DFT results

tetragonal Cs$_{2}$GeCl$_{5}$Br [I4mm, #107] | r²SCAN+D3(BJ) (remark: doubtful) | orientationally averaged effective hole mass (harmonic average): 1.816 mₑ